At the PBEsol on r2SCAN geometries level, vacancy-assisted chromium migration in Ni₂Al₃ [P-3m1, trigonal] (Al-site substitutional–vacancy pair, vacancy also on the Al site) (remark: not checked against measurements) shows an Eb(solute–vacancy), with Eb > 0 for attraction of 0.07 eV.
According to HSE06, O vacancy close to the Si(110)/SiO₂ interface (depth 3.4 Å from interface 2 into amorphous SiO₂, site bonded to 2 Si, EF at VBM(Si), relative to gas-phase O₂ molecules) (remark: one site in one model; its rebonding leaves an atom further out short of a bond; not checked against measurements) has a formation energy (q = +2) of 5.51 eV.